First-principles data

Calculations on an isolated sheet of SnPbSSe with DFT (LDA) (remark: doubtful: the k-points may have missed a band edge, or a crossing of bands) yield a calculated Eg (direct) of 0.904 eV.
Experimentally, CoAl (Pm-3m) has a formation enthalpy of -26.4 kcal/mol (298 K). With RPBE, we obtain for CoAl (R-3m) a ΔHf of -0.23 eV per atom.
Calculations on NbSi (Cmmm) with DFT-PBEsol yield a volume per atom of 15.4 A^3/atom.
Calculations on MnAlSn (P4/nmm) with DFT-PBEsol yield a density of states N(E) averaged over approximately EF ± 0.2 eV of 0.616 states/eV per atom and a largest atomic spin magnetic moment of 1.911 μ_B.